DFT results

Calculations on an In atom (bonded to 6 O; 2.71 Å from the defect) at interstitial H (charge +1; as a hydroxyl; nearest metals In at 2.5 Å, In at 2.6 Å, In at 2.7 Å, In at 2.9 Å and In at 3.1 Å) in amorphous phase of In-Ga-Zn-O with 10:1:1 cation stoichiometry with r2SCAN meta-GGA (remark: not checked against measurements; a learned potential made the glass; includes a lasting rearrangement of the glass; without the cell's charged background, about 0.2 eV higher per unit of positive charge; with the core hole its sign may differ) yield an initial-state In 1s binding-energy shift (relative to its element's mean in the defect-free film) of -0.27 eV and an initial-state In 1s binding-energy shift (relative to the same atom without the defect) of 0.08 eV.
Calculations on an In atom (bonded to 6 O; 2.70 Å from the defect) at interstitial H (charge +1; as a hydroxyl; nearest metals Zn at 2.2 Å, Ga at 2.4 Å, In at 2.7 Å, Ga at 2.8 Å and In at 2.9 Å) in amorphous InGaZnO4 with r2SCAN meta-GGA (remark: not checked against measurements; a learned potential made the glass; without the cell's charged background, about 0.2 eV higher per unit of positive charge; with the core hole its sign may differ) yield an initial-state In 1s binding-energy shift (relative to its element's mean in the defect-free film) of -0.03 eV and an initial-state In 1s binding-energy shift (relative to the same atom without the defect) of 0.05 eV.
With r2SCAN meta-GGA, we obtain for an In atom (bonded to 5 O; 2.90 Å from the defect) at interstitial H (charge +1; as a hydroxyl; nearest metals In at 2.5 Å, In at 2.7 Å, In at 2.7 Å, In at 2.9 Å and In at 3.0 Å) in amorphous In-Ga-O with In:Ga = 3:1 (remark: not checked against measurements; a learned potential made the glass; includes a lasting rearrangement of the glass; without the cell's charged background, about 0.2 eV higher per unit of positive charge; with the core hole its sign may differ) an initial-state In 1s binding-energy shift (relative to its element's mean in the defect-free film) of 0.37 eV and an initial-state In 1s binding-energy shift (relative to the same atom without the defect) of -0.20 eV.
With r2SCAN meta-GGA, we obtain for an In atom (with a share of the trapped electrons; neighbours O at 2.16, 2.19 and 2.25 Å; nearest metal In at 3.01 Å; 1.9 Å from the defect) at an O vacancy (charge 0; the missing O was bonded to 3 In; nearest metals In at 1.9 Å, In at 2.5 Å, In at 2.5 Å, In at 3.1 Å and In at 3.3 Å) in amorphous In-Zn-O with In:Zn = 5:1 (remark: not checked against measurements; a learned potential made the glass; it may ionize in a larger cell; with the core hole its sign may differ) an initial-state In 1s binding-energy shift (relative to its element's mean in the defect-free film) of 0.47 eV and an initial-state In 1s binding-energy shift (relative to the same atom without the defect) of 0.42 eV.
Calculations on an In atom (neighbours O at 2.06, 2.06, 2.12, 2.19 and 2.22 Å; nearest metal Zn at 3.00 Å; 2.7 Å from the defect) at interstitial H (charge +1; as a hydroxyl; nearest metals In at 2.6 Å, In at 2.7 Å, Zn at 2.9 Å, In at 3.2 Å and In at 3.3 Å) in amorphous In-Ga-Zn oxide (In:Ga:Zn = 4:2:3) with r2SCAN meta-GGA (remark: not checked against measurements; a learned potential made the glass; without the cell's charged background, about 0.2 eV higher per unit of positive charge; with the core hole its sign may differ) yield an initial-state In 1s binding-energy shift (relative to its element's mean in the defect-free film) of 0.36 eV and an initial-state In 1s binding-energy shift (relative to the same atom without the defect) of 0.55 eV.
Calculations on an In atom (bonded to 5 O; 3.69 Å from the defect) (the higher in shift of 2 such) at an O vacancy holding one H (charge -1; as H on metal; the missing O was bonded to 1 In and 3 Zn; nearest metals Zn at 1.5 Å, Zn at 1.7 Å, Zn at 1.8 Å, Zn at 2.6 Å and Zn at 2.9 Å) in amorphous In-Zn-O with In:Zn = 1:3 with r2SCAN meta-GGA (remark: not checked against measurements; a learned potential made the glass; metals trap two of the electrons, and in HSE06 such forms are almost never as stable as charge +1; without the cell's charged background, about 0.2 eV higher per unit of positive charge; with the core hole its sign may differ) yield an initial-state In 1s binding-energy shift (relative to its element's mean in the defect-free film) of 0.28 eV and an initial-state In 1s binding-energy shift (relative to the same atom without the defect) of 0.05 eV.
Calculations on an In atom (with a share of the trapped electrons; neighbours O at 2.13, 2.14 and 2.26 Å; nearest metal Zn at 2.57 Å; 2.4 Å from the defect) at interstitial H (charge -1; as a hydroxyl; nearest metals In at 2.4 Å, In at 2.5 Å, Ga at 2.6 Å, Zn at 2.7 Å and Zn at 2.8 Å) in amorphous In-Ga-Zn oxide (In:Ga:Zn = 3:1:2) with r2SCAN meta-GGA (remark: not checked against measurements; a learned potential made the glass; metals trap two of the electrons, and in HSE06 such forms are almost never as stable as charge +1; without the cell's charged background, about 0.2 eV higher per unit of positive charge; with the core hole its sign may differ) yield an initial-state In 1s binding-energy shift (relative to its element's mean in the defect-free film) of 0.28 eV and an initial-state In 1s binding-energy shift (relative to the same atom without the defect) of 0.19 eV.
Calculations on an In atom (bonded to 5 O; 3.54 Å from the defect) at interstitial H (charge -1; as a hydroxyl; nearest metals Zn at 2.4 Å, Zn at 2.5 Å, In at 2.5 Å, In at 2.9 Å and In at 3.3 Å) in amorphous phase of In-Ga-Zn-O with 5:1:3 cation stoichiometry with r2SCAN meta-GGA (remark: not checked against measurements; a learned potential made the glass; it may ionize in a larger cell; metals trap two of the electrons, and in HSE06 such forms are almost never as stable as charge +1; includes a lasting rearrangement of the glass; without the cell's charged background, about 0.2 eV higher per unit of positive charge; with the core hole its sign may differ) yield an initial-state In 1s binding-energy shift (relative to its element's mean in the defect-free film) of 0.18 eV and an initial-state In 1s binding-energy shift (relative to the same atom without the defect) of -0.01 eV.
Calculations on an In atom (bonded to 6 O; 4.00 Å from the defect) at an O vacancy (charge 0; the missing O was bonded to 3 Ga; nearest metals Ga at 1.5 Å, Ga at 1.6 Å, Ga at 2.2 Å, Ga at 3.5 Å and Ga at 3.9 Å) in amorphous In-Ga-O with In:Ga = 1:5 with r2SCAN meta-GGA (remark: not checked against measurements; a learned potential made the glass; with the core hole its sign may differ) yield an initial-state In 1s binding-energy shift (relative to its element's mean in the defect-free film) of 0.19 eV and an initial-state In 1s binding-energy shift (relative to the same atom without the defect) of 0.01 eV.
With r2SCAN meta-GGA, we obtain for an In atom (bonded to 5 O; 3.91 Å from the defect) at interstitial H (charge -1; as a hydroxyl; nearest metals In at 2.8 Å, In at 2.8 Å, In at 2.9 Å, In at 3.0 Å and In at 3.1 Å) in amorphous phase of In-Ga-Zn-O with 2:1:1 cation stoichiometry (remark: not checked against measurements; a learned potential made the glass; it may ionize in a larger cell; metals trap two of the electrons, and in HSE06 such forms are almost never as stable as charge +1; includes a lasting rearrangement of the glass; without the cell's charged background, about 0.2 eV higher per unit of positive charge; with the core hole its sign may differ) an initial-state In 1s binding-energy shift (relative to its element's mean in the defect-free film) of 0.14 eV and an initial-state In 1s binding-energy shift (relative to the same atom without the defect) of -0.10 eV.
With r2SCAN meta-GGA, we obtain for an In atom (with a share of the trapped electrons; neighbours O at 2.11, 2.26 and 2.28 Å; nearest metal In at 3.06 Å; 1.67 Å from the defect) at an O vacancy (charge 0; the missing O was bonded to 4 In; nearest metals In at 1.7 Å, In at 2.2 Å, In at 2.3 Å, In at 2.6 Å and Zn at 3.1 Å) in amorphous In-Zn oxide (In:Zn = 1:1) (remark: not checked against measurements; a learned potential made the glass; includes a lasting rearrangement of the glass; with the core hole its sign may differ) an initial-state In 1s binding-energy shift (relative to its element's mean in the defect-free film) of 0.64 eV and an initial-state In 1s binding-energy shift (relative to the same atom without the defect) of -0.02 eV.
Calculations on an In atom (neighbours O at 2.06, 2.07, 2.15, 2.21 and 2.38 Å; nearest metal In at 3.19 Å; 2.61 Å from the defect) at an O vacancy (charge +2; the missing O was bonded to 3 In and 1 Ga; nearest metals Ga at 2.1 Å, In at 2.2 Å, In at 2.6 Å, In at 2.6 Å and Ga at 3.3 Å) in amorphous In-Ga-O with In:Ga = 2:1 with r2SCAN meta-GGA (remark: not checked against measurements; a learned potential made the glass; without the cell's charged background, about 0.2 eV higher per unit of positive charge; with the core hole its sign may differ) yield an initial-state In 1s binding-energy shift (relative to its element's mean in the defect-free film) of 0.82 eV and an initial-state In 1s binding-energy shift (relative to the same atom without the defect) of 0.55 eV.
With r2SCAN meta-GGA, we obtain for an In atom (bonded to 5 O; 2.54 Å from the defect) at an O vacancy (charge +2; the missing O was bonded to 3 In; nearest metals In at 2.1 Å, In at 2.5 Å, In at 3.3 Å, In at 3.4 Å and In at 3.5 Å) in amorphous In2O3 (remark: not checked against measurements; a learned potential made the glass; includes a lasting rearrangement of the glass; without the cell's charged background, about 0.2 eV higher per unit of positive charge; with the core hole its sign may differ) an initial-state In 1s binding-energy shift (relative to its element's mean in the defect-free film) of 0.84 eV and an initial-state In 1s binding-energy shift (relative to the same atom without the defect) of 0.67 eV.
Calculations on an In atom (bonded to 6 O; 3.88 Å from the defect) at interstitial H (charge -1; as H on metal; nearest metals Ga at 1.6 Å, Zn at 2.1 Å, Ga at 2.6 Å, Zn at 2.7 Å and Ga at 3.1 Å) in amorphous phase of In-Ga-Zn-O with 1:1:2 cation stoichiometry with r2SCAN meta-GGA (remark: not checked against measurements; a learned potential made the glass; usually not the lowest form at this charge; without the cell's charged background, about 0.2 eV higher per unit of positive charge; with the core hole its sign may differ) yield an initial-state In 1s binding-energy shift (relative to its element's mean in the defect-free film) of -0.56 eV and an initial-state In 1s binding-energy shift (relative to the same atom without the defect) of -0.19 eV.
With r2SCAN meta-GGA, we obtain for an In atom (bonded to 6 O; 2.72 Å from the defect) at interstitial H (charge -1; as a hydroxyl; nearest metals In at 2.4 Å, In at 2.7 Å, In at 2.7 Å, In at 2.8 Å and In at 3.0 Å) in amorphous In-Ga-O with In:Ga = 1:2 (remark: not checked against measurements; a learned potential made the glass; it may ionize in a larger cell; metals trap two of the electrons, and in HSE06 such forms are almost never as stable as charge +1; includes a lasting rearrangement of the glass; without the cell's charged background, about 0.2 eV higher per unit of positive charge; with the core hole its sign may differ) an initial-state In 1s binding-energy shift (relative to its element's mean in the defect-free film) of 0.10 eV and an initial-state In 1s binding-energy shift (relative to the same atom without the defect) of -0.20 eV.
With r2SCAN meta-GGA, we obtain for an In atom (bonded to 5 O; 2.92 Å from the defect) at interstitial H (charge +1; as a hydroxyl; nearest metals Zn at 2.5 Å, Zn at 2.5 Å, In at 2.7 Å, In at 2.9 Å and Zn at 3.1 Å) in amorphous In-Zn-O with In:Zn = 1:2 (remark: not checked against measurements; a learned potential made the glass; includes a lasting rearrangement of the glass; without the cell's charged background, about 0.2 eV higher per unit of positive charge; with the core hole its sign may differ) an initial-state In 1s binding-energy shift (relative to its element's mean in the defect-free film) of -0.13 eV and an initial-state In 1s binding-energy shift (relative to the same atom without the defect) of 0.05 eV.
Calculations on an In atom (with a share of the trapped electrons; neighbours O at 2.11, 2.19, 2.30 and 2.46 Å; nearest metal In at 2.93 Å; 3.68 Å from the defect) at interstitial H (charge -1; as a hydroxyl; nearest metals Ga at 2.3 Å, In at 2.5 Å, In at 2.7 Å, In at 2.7 Å and In at 2.9 Å) in amorphous In-Ga-O with In:Ga = 1:1 with r2SCAN meta-GGA (remark: not checked against measurements; a learned potential made the glass; metals trap two of the electrons, and in HSE06 such forms are almost never as stable as charge +1; without the cell's charged background, about 0.2 eV higher per unit of positive charge; with the core hole its sign may differ) yield an initial-state In 1s binding-energy shift (relative to its element's mean in the defect-free film) of 0.09 eV and an initial-state In 1s binding-energy shift (relative to the same atom without the defect) of -0.04 eV.
With r2SCAN meta-GGA, we obtain for an In atom (bonded to 5 O; 3.97 Å from the defect) at an O vacancy holding one H (charge -1; as H on metal; the missing O was bonded to 3 In and 1 Ga; nearest metals Ga at 1.6 Å, In at 1.7 Å, In at 2.3 Å, In at 2.5 Å and Ga at 3.7 Å) in amorphous phase of In-Ga-Zn-O with 3:2:1 cation stoichiometry (remark: not checked against measurements; a learned potential made the glass; it may ionize in a larger cell; metals trap two of the electrons, and in HSE06 such forms are almost never as stable as charge +1; without the cell's charged background, about 0.2 eV higher per unit of positive charge; with the core hole its sign may differ) an initial-state In 1s binding-energy shift (relative to its element's mean in the defect-free film) of -0.16 eV and an initial-state In 1s binding-energy shift (relative to the same atom without the defect) of -0.27 eV.
With r2SCAN meta-GGA, we obtain for an In atom (bonded to 6 O; 3.38 Å from the defect) at interstitial H (charge -1; as a hydroxyl; nearest metals In at 2.4 Å, In at 2.5 Å, In at 2.8 Å, In at 2.9 Å and In at 2.9 Å) in amorphous phase of In-Ga-Zn-O with 4:1:1 cation stoichiometry (remark: not checked against measurements; a learned potential made the glass; it may ionize in a larger cell; metals trap two of the electrons, and in HSE06 such forms are almost never as stable as charge +1; includes a lasting rearrangement of the glass; without the cell's charged background, about 0.2 eV higher per unit of positive charge; with the core hole its sign may differ) an initial-state In 1s binding-energy shift (relative to its element's mean in the defect-free film) of 0.18 eV and an initial-state In 1s binding-energy shift (relative to the same atom without the defect) of 0.03 eV.
Calculations on an In atom (bonded to 5 O; 3.97 Å from the defect) at interstitial H (charge -1; as a hydroxyl; nearest metals Zn at 2.3 Å, Zn at 2.4 Å, Ga at 2.5 Å, Ga at 2.6 Å and In at 2.6 Å) in amorphous In-Ga-Zn oxide (In:Ga:Zn = 3:1:1) with r2SCAN meta-GGA (remark: not checked against measurements; a learned potential made the glass; it may ionize in a larger cell; metals trap two of the electrons, and in HSE06 such forms are almost never as stable as charge +1; without the cell's charged background, about 0.2 eV higher per unit of positive charge; with the core hole its sign may differ) yield an initial-state In 1s binding-energy shift (relative to its element's mean in the defect-free film) of 0.20 eV and an initial-state In 1s binding-energy shift (relative to the same atom without the defect) of 0.12 eV.
With r2SCAN meta-GGA, we obtain for an In atom (bonded to 5 O and 1 H; to 5 O without the defect; 1.94 Å from the defect) at an O vacancy holding one H (charge +1; as H on metal; the missing O was bonded to 1 In, 2 Ga and 1 Zn; nearest metals Zn at 1.9 Å, In at 2.0 Å, Ga at 2.4 Å, Ga at 2.9 Å and Ga at 3.2 Å) in amorphous In-Ga-Zn oxide (In:Ga:Zn = 1:2:1) (remark: not checked against measurements; a learned potential made the glass; includes a lasting rearrangement of the glass; without the cell's charged background, about 0.2 eV higher per unit of positive charge; with the core hole its sign may differ) an initial-state In 1s binding-energy shift (relative to its element's mean in the defect-free film) of 0.37 eV and an initial-state In 1s binding-energy shift (relative to the same atom without the defect) of 0.08 eV.
Calculations on an In atom (neighbours O at 2.10, 2.13, 2.18, 2.34 and 2.46 Å; H at 1.92 Å; nearest metal In at 3.07 Å; 1.92 Å from the defect) at an O vacancy holding two H (charge +2; as one H on metal and a hydroxyl; the missing O was bonded to 2 In and 2 Zn; nearest metals In at 2.2 Å, In at 2.6 Å, Zn at 2.7 Å, Zn at 3.0 Å and In at 3.8 Å) in amorphous phase of In-Ga-Zn-O with 2:1:2 cation stoichiometry with r2SCAN meta-GGA (remark: not checked against measurements; a learned potential made the glass; the structure isn't a minimum in HSE06; without the cell's charged background, about 0.2 eV higher per unit of positive charge; with the core hole its sign may differ) yield an initial-state In 1s binding-energy shift (relative to its element's mean in the defect-free film) of 0.36 eV and an initial-state In 1s binding-energy shift (relative to the same atom without the defect) of 0.10 eV.